DFT results

rev-vdW-DF2 run on C(CCH3)CCHCHCH ring adsorbed on Ni/Si-terminated NiSi(111) finished: shortest adsorbate-to-substrate C–Si bond distance = 1.84 Å, shortest adsorbate-to-substrate C–Ni bond distance = 2.36 Å, r_max(C–C), adsorbate-internal bonds = 1.51 Å